Calculated properties

Within PBE0, orthorhombic Th₄N₂Bi₂SO (C222, orthorhombic) (remark: doubtful: it includes the strain energy of another functional's geometry) is found to have an energy of mixing from Th2NBiO and Th2NBiS in the I-4m2 structure of -25.62 meV/atom.